formula & space group & system & theory & remark & result \\
\hline
BaSrIrO4 & Cmcm & - & PBEsol & - & mean atomic volume 14 A^3/atom \\
CaPtSi & Pnma, No. 62 & - & r²SCAN+SOC & - & DOS near E$_{F}$ (about ±0.4 eV) 0.410 states/eV per atom \\
Mg4In2N & I41/amd & (110) surface, 7.7 Å film & SCAN+rVV10 & - & WF 3.8 eV \\
D022 Pd$_{3}$In & - & point defect $\mathrm{Re_{In}}$, sublattice concentration 1/8 & MVS & - & DOS near E$_{F}$ (about ±0.4 eV) 0.518 states/eV per atom \\
Sr$_{2}$Pd$_{4}$SnSb$_{3}$ & P-4m2, No. 115 & neutral point defect $\mathrm{V_{Sb}}$ (4-fold site), periodic cell with 30 atoms & r²SCAN+SOC & - & DOS near E$_{F}$ (about ±0.4 eV) 0.487 states/eV per atom \\
Ca$_{2}$Ni$_{2}$Ge & - & thin (100)-oriented layer, thickness ≈ 9 Å, indices referred to the ordered cell & vdW-DF-cx & - & WF 1.9 eV \\
InGa$_{2}$P$_{3}$(100) surface & C2, No. 5 & 5.9 Å slab & r²SCAN+D3(BJ)-ATM+SOC & doubtful: it includes the strain energy of another functional's geometry & surface formation energy 1.0 J m-2 \\
Ni$_{2}$AuCu(110) surface & P4mm, No. 99 & 7.7 Å slab & BEEF-vdW & - & magnetic moment per atom 0.3 Bohr magnetons per atom \\
MoNi$_{5}$ & P-62m, No. 189 & - & mBEEF & doubtful: it includes the strain energy of another functional's geometry & heat of formation 0.0 eV per atom \\
CaAuIn(100) surface & Pnma, No. 62 & 10.9 Å slab & WC & - & calculated band-gap energy 0.0 eV \\
MoSSe & Pnnm, No. 58 & ultrathin sheet, 3 ML & HISS+SOC & doubtful & conduction-band effective mass 0.60 m_e \\
Nb3Mn5Co3Al & P3m1 & neutral Mn vacancy (next to 3 Co and 3 Mn), 36-atom cell & PBEsol & - & DOS near E$_{F}$ (about ±0.4 eV) 1.211 states/eV per atom \\